First-principles data

When Hf on the Lu site (Hf_{Lu}) in lutetium fluoride (space group Pm-3m) (1 out of 8) is calculated with HSE (remark: doubtful), the net spin moment of the cell is 1 μB.